First-principles data

tetragonal Ni3P (101)/orthorhombic CaTi2O4 (001) interface by r²SCAN+rVV10 -> work of separation 2.37 J/m², shortest distance across 1.91 Å, contact potential 2.10 eV
bilayer Zr5P2Se4 by r²SCAN+rVV10 (remark: this method failed a lab check: work of separation) -> work of separation 0.384 J/m²
I4/mmm Ba4Sb2O(001) on Fm-3m CaTe(100) by r²SCAN+rVV10 -> work of separation 0.36 J/m², shortest distance across 3.44 Å, interface dipole -0.63 eV
a-Zr0.8Si0.2O2/GaN interface by dielectric-dependent PBE0 (remark: a learned potential made the glass) -> calculated insulator gap 6.102 eV
Pn-3m SiC2N4(100) on P21/c Ag2SiS3(001) by r²SCAN+rVV10 -> work of separation 0.36 J/m², shortest distance across 2.23 Å, interface dipole 1.50 eV
Al-doped Ti5Si3(0001)/Si(111) interface (Al on Si site), at a coverage of 1.95 × 10¹⁴ atoms cm⁻² by hybrid DFT (HSE06) (remark: another sort of site lies lower; the contact is strongly strained; an idealized interface; the same calculation in r2SCAN failed its lab check) -> energy relative to the main interface site (in place of Si, in the interior of Si) 1.47 eV, energy relative to the main interface site (in place of Si, in the third atomic layer of Si) 0.76 eV, energy relative to the main interface site (in place of Si, in the second atomic layer of Si) 0.00 eV, energy relative to the main interface site (in place of Si, in the first atomic layer of Si) 0.09 eV, energy relative to the main interface site (in place of Si, in the interior of Ti5Si3) 1.40 eV
GaP (001) with a Sc overlayer by DFT (r2SCAN) -> interface energy -2.97 J/m²
triclinic HfZrO4 (110)/fcc Au (100) interface by r²SCAN+rVV10 (remark: an idealized interface; this method failed its lab check) -> inverse interface capacitance with frozen ions 1.3 m²/F, added equivalent oxide thickness with frozen ions 0.4 Å
vertical MoSe2/GeH heterostructure of monolayers by r²SCAN+rVV10 -> binding energy 9.90 meV/Å², spacing 2.711 Å, interface dipole 0.012 eV
amorphous SiO2/largely crystalline HfO2 with an oxide layer of 50% Sc and 50% V by DFT (r2SCAN) (remark: a learned potential made the glass) -> threshold shift -0.174 V, added thickness 2.910 Å, energy per cation from its crystalline oxide -0.008 eV
cubic ScPd3 (100)/tetragonal AlInAs2 (100) [zincblende (110)] interface by r²SCAN+rVV10 -> shortest distance across 2.45 Å, interface dipole 0.06 eV
HfNI on In2Se3-tet by r²SCAN+rVV10 -> binding energy 13.47 meV/Å², spacing 3.669 Å, interface dipole -0.074 eV